Computed values

crystal, symmetry, system, observed, theory, remark, ω_max(Γ) [1/cm]
MgHfCu4, F-43m, -, -, DFT-PBEsol, without LO-TO splitting, 324
Mg2Ta2O7, #12, -, -, DFT-r2SCAN, without LO-TO splitting, 958
NiB, Cmcm, -4.5% uniaxial strain along [010], -, DFT-HSE06, without LO-TO splitting, 823
AuAl, Pm-3m, on the lattice of PdAl, -, DFT-r2SCAN, without LO-TO splitting, 240
Hg4S3Se, #139, in the unit cell of Cd4S3Se, -, PET-MAD-S 1.6 (machine-learned potential), without LO-TO splitting, 263
lutetium orthotantalate, #13, "ε = +2.4% along [010], all other strain components zero", -, DFT-r2SCAN, without LO-TO splitting, 818
Sc2Se, #139, in the unit cell of Sc2Te, -, DFT-HSE06, without LO-TO splitting, 294
LaIr2Zn2, #139, -, -, DFT-PBEsol, without LO-TO splitting, 241
Fe2CoNiPd4P4, #121, -, -, DFT-r2SCAN, without LO-TO splitting, 456
Ba2ZnO2Br2, #12, in the unit cell of Sr2ZnO2Br2, -, r2SCAN+D3(BJ)-ATM, without LO-TO splitting, 733
Cu3SeF2, #71, in the unit cell of Ag3SeF2, -, DFT-PBEsol, without LO-TO splitting, 254
Pt5Au, #123, pressurized to 15 GPa, -, EAM (force field), without LO-TO splitting, 176
FeCoAl2, #225, -, -, PET-OMAD-S (machine-learned potential), without LO-TO splitting, 363
barium metaniobate, #12, "ε = -2.4% along [001], all other strain components zero", -, DFT-HSE06, without LO-TO splitting, 883
calcium wolframate, #13, -, "CaWO4 (scheelite, I41/a): highest zone-centre phonon 912 cm⁻¹ (single crystal, Raman, Ag mode)", DFT-PBEsol, without LO-TO splitting, 891
Mn6N, #162, -, -, DFT-HSE06, without LO-TO splitting, 661